Compound	Space group	Case	Method	Remark	Result
rhombohedral Ti₂Co₃Ag₂	#160	-	DFT (PBEsol)	-	electronic DOS in a window of about ±0.2 eV centered on the Fermi energy 1.166 states/eV per atom; spin polarization P close to the Fermi level -25.21 %; highest spin magnetic moment among all atomic sites 1.808 μ_B
orthorhombic MgV₂O₅	#63	P = 9 GPa	hybrid DFT (HSE06)	-	magnetic moment per atom 0.25 μ_B/atom
NiMn	P4/mmm	-	DFT (PBEsol)	-	K_0 182 GPa
triclinic ordered Mg₁.₅Zn₀.₅InPN₄	#1	fixed Mg₃ZnGa₂P₂N₈ cell	hybrid DFT (HSE06)	-	calculated lowest direct bandgap 3.713 eV; hole conductivity effective mass (directional harmonic mean) 1.206 m_e
In4Al3P6Sb	R3m	-	DFT (PBEsol)	-	hole conductivity effective mass (directional harmonic mean) 0.243 m_e
rhombohedral CsYCl₂Br₂	#160	-	DFT (r2SCAN)	doubtful	effective mass of electrons 2.00 m_e
tetragonal BaSb₅O₈	#83	-	DFT-LDA	-	electronic DOS in a window of about ±0.4 eV centered on the Fermi energy 0.174 states/eV per atom
orthorhombic CaAg₂GeO₄	#23	fixed SrAg₂GeO₄ cell	DFT (PBEsol)	-	optical reflectance for 589 nm light 17.68 %; refractive index at 589 nm 2.404; extinction coefficient at 589 nm 0.306; refractive index at 193 nm 1.822; extinction coefficient at 193 nm 0.979
CaTiIrAl	F-43m	-	B1WC	-	calculated band gap 1.51 eV
Li4UO5	I4/m	+1.5% biaxial strain in the (001) plane	MACE-MPA-0 (machine-learned potential)	-	cell volume per atom 10.6 Å3/atom
rhombohedral Li₂CaPbCl₆	#146	uniaxial strain ∥ [0001]: +3%	hybrid DFT (HSE06)	-	effective mass of electrons 1.08 m_e
tetragonal Mg₃NbAu₄	#123	biaxial ε_∥ = +2%, (001) plane	hybrid DFT (HSE06)	-	calculated band gap 0.00 eV